ordered In0.25Ga0.75Se in Pm-3m, #221 by DFT-PBEsol (remark: doubtful) => excess enthalpy over a mechanical mixture of Fm-3m InSe and Fm-3m GaSe 18.05 meV/atom